We ran r²SCAN+D3(BJ) on MoSTe in #160 and found that its calculated band gap is 0.59 eV.

We ran PBEsol on a sheet of InS (+4.5% uniaxial strain along a shortest lattice vector, other dimensions held) and found that its calculated band gap is 1.49 eV.

We ran HSE06 on a 2D sheet of BrPZn2 and found that its calculated band gap is 1.23 eV.

We ran r2SCAN on ordered Mg0.5Zn0.5S in #115 and found that its calculated band gap is 3.27 eV.